Simulation summary

- slab model of the tetragonal HfO$_{2}$ (110) surface (P42/nmc, free-standing, 8 cation layers), indexed on a 3.6 × 3.6 × 5.2 Å cell, with 2 × (O replaced by 2 F) on each face per 26 Å² cell: LDA on r²SCAN+rVV10 geometries (remark: not checked against measurements; the bare film is only metastable; it may have no barrier to the lower form; only metastable) E(products) − E(reactants) per O replaced by 2 F when the clean slab reacts with HF and liberates H$_{2}$O -2.980 eV